Calculated properties

Q: What does r2SCAN+rVV10 give for hexagonal WN (10-10) grown on cubic CaTe (100)?
A: The shortest nearest-neighbor distance across the interface is 2.74 Å and the interface dipole Δ is 0.692 eV.

Task: estimate the r2SCAN+rVV10 result for fcc Th (100) grown on orthorhombic BaTiO<sub>3</sub> (100).
Answer: shortest nearest-neighbor distance across the interface 2.39 Å and interface dipole Δ -0.794 eV

Q: What does r2SCAN+rVV10 give for R-3c PrAlO3(01-12) on Cmce Bi2TeO6(010)?
A: The shortest nearest-neighbor distance across the interface is 2.12 Å.

Q: What does r2SCAN+rVV10 give for P42/mnm TaO2(110) on P63mc CdS(11-20), fit 2?
A: The shortest nearest-neighbor distance across the interface is 2.27 Å and the interface dipole Δ is -0.573 eV.

Task: estimate the r2SCAN+rVV10 result for Cmcm YGe3(010) on Fm-3m MgO(100), fit 2.
Answer: shortest nearest-neighbor distance across the interface 2.49 Å and interface dipole Δ 1.54 eV

Q: What does r2SCAN+rVV10 give for orthorhombic ZnGeN<sub>2</sub> (100) grown on SiC (111)B [F-43m]?
A: The shortest nearest-neighbor distance across the interface is 1.57 Å.

Task: estimate the r2SCAN+rVV10 result for P63/mmc Ti(10-11) on P-3m1 MgO2H2(0001).
Answer: shortest nearest-neighbor distance across the interface 2.10 Å and interface dipole Δ 3.85 eV

Q: What does r2SCAN+rVV10 give for Fm-3m VN(100) on Pnma BaCu2Se2(100)?
A: The shortest nearest-neighbor distance across the interface is 1.85 Å and the interface dipole Δ is -0.869 eV.

Task: estimate the r2SCAN+rVV10 result for orthorhombic IrGe (001) grown on orthorhombic AlGaN<sub>2</sub> (100) [wurtzite (11-20)].
Answer: shortest nearest-neighbor distance across the interface 1.86 Å and interface dipole Δ 0.175 eV

Q: What does r2SCAN+rVV10 give for fcc Ni (110) grown on hexagonal AlN (11-20), coincidence cell 3?
A: The shortest nearest-neighbor distance across the interface is 1.96 Å and the interface dipole Δ is 0.0398 eV.

Task: estimate the r2SCAN+rVV10 result for Im-3m Na(100) on Fm-3m NaBr(100).
Answer: shortest nearest-neighbor distance across the interface 2.99 Å and interface dipole Δ 0.512 eV

Q: What does r2SCAN+rVV10 give for I41/amd Mo2N(001) on C2/m Ga2O3(100)?
A: The shortest nearest-neighbor distance across the interface is 2.13 Å and the interface dipole Δ is -0.124 eV.

Q: What does r2SCAN+rVV10 give for hexagonal Ru (0001) grown on rhombohedral Al<sub>2</sub>O<sub>3</sub> (0001), coincidence cell 3?
A: The shortest nearest-neighbor distance across the interface is 2.43 Å and the interface dipole Δ is 0.499 eV.

Q: What does r2SCAN+rVV10 give for cubic FeCo (110) grown on cubic LiBr (100)?
A: The shortest nearest-neighbor distance across the interface is 2.73 Å and the interface dipole Δ is 1.55 eV.

Q: What does r2SCAN+rVV10 give for cubic TaN (100) grown on trigonal Si<sub>3</sub>N<sub>4</sub> (10-10)?
A: The shortest nearest-neighbor distance across the interface is 1.68 Å and the interface dipole Δ is -2.79 eV.

Q: What does r2SCAN+rVV10 give for I4/mmm In(101) on F-43m BAs(110), fit 3?
A: The shortest nearest-neighbor distance across the interface is 2.33 Å and the interface dipole Δ is -1.27 eV.

Task: estimate the r2SCAN+rVV10 result for P42/mnm TaO2(101) on Pnma SnSe(100), fit 2.
Answer: shortest nearest-neighbor distance across the interface 2.48 Å and interface dipole Δ -0.00654 eV

Task: estimate the r2SCAN+rVV10 result for cubic TiW (110) [bcc (110)] grown on cubic CdF<sub>2</sub> (110), coincidence cell 3.
Answer: shortest nearest-neighbor distance across the interface 2.01 Å and interface dipole Δ 0.819 eV

Task: estimate the r2SCAN+rVV10 result for fcc Cu (111) grown on orthorhombic BiF<sub>3</sub> (010).
Answer: shortest nearest-neighbor distance across the interface 2.10 Å and interface dipole Δ -0.339 eV

Task: estimate the r2SCAN+rVV10 result for trigonal BeF<sub>2</sub> (10-10) grown on trigonal GeO<sub>2</sub> (10-11).
Answer: shortest nearest-neighbor distance across the interface 1.48 Å

Q: What does r2SCAN+rVV10 give for tetragonal TaO<sub>2</sub> (100) grown on zinc-blende AlSb (111)A, coincidence cell 2?
A: The shortest nearest-neighbor distance across the interface is 1.77 Å and the interface dipole Δ is -0.290 eV.

Q: What does r2SCAN+rVV10 give for orthorhombic YSi (010) grown on tetragonal GeO<sub>2</sub> (100)?
A: The shortest nearest-neighbor distance across the interface is 2.23 Å and the interface dipole Δ is -2.80 eV.

Task: estimate the r2SCAN+rVV10 result for orthorhombic CoB (110) grown on tetragonal SnO<sub>2</sub> (100).
Answer: shortest nearest-neighbor distance across the interface 1.37 Å and interface dipole Δ -1.05 eV

Q: What does r2SCAN+rVV10 give for bcc Cs (110) grown on cubic BP (110)?
A: The shortest nearest-neighbor distance across the interface is 3.22 Å and the interface dipole Δ is -2.67 eV.

Task: estimate the r2SCAN+rVV10 result for tetragonal Hf<sub>3</sub>Ge<sub>2</sub> (111) grown on hexagonal AlN (10-10).
Answer: shortest nearest-neighbor distance across the interface 2.16 Å and interface dipole Δ 0.628 eV

Q: What does r2SCAN+rVV10 give for cubic LuRh<sub>2</sub> (100) grown on cubic LiCl (100)?
A: The shortest nearest-neighbor distance across the interface is 2.46 Å and the interface dipole Δ is 1.65 eV.

Q: What does r2SCAN+rVV10 give for cubic CoSi<sub>2</sub> (111) grown on cubic CaO (100)?
A: The shortest nearest-neighbor distance across the interface is 1.78 Å and the interface dipole Δ is 3.43 eV.

Task: estimate the r2SCAN+rVV10 result for bcc Mo (110) grown on tetragonal MgF<sub>2</sub> (100), coincidence cell 2.
Answer: shortest nearest-neighbor distance across the interface 2.23 Å and interface dipole Δ 0.00227 eV

Q: What does r2SCAN+rVV10 give for rhombohedral LiPb (11-20) grown on cubic NaCl (100), coincidence cell 2?
A: The shortest nearest-neighbor distance across the interface is 2.49 Å and the interface dipole Δ is 1.13 eV.

Q: What does r2SCAN+rVV10 give for trigonal PtSe<sub>2</sub> (0001) grown on trigonal Se (10-10)?
A: The shortest nearest-neighbor distance across the interface is 3.25 Å and the interface dipole Δ is 0.182 eV.

Q: What does r2SCAN+rVV10 give for bcc W (111) grown on trigonal La<sub>2</sub>O<sub>3</sub> (0001)?
A: The shortest nearest-neighbor distance across the interface is 1.96 Å and the interface dipole Δ is 1.40 eV.

Task: estimate the r2SCAN+rVV10 result for fcc Cu (111) grown on rhombohedral LiTaO<sub>3</sub> (11-20).
Answer: shortest nearest-neighbor distance across the interface 1.95 Å and interface dipole Δ 0.788 eV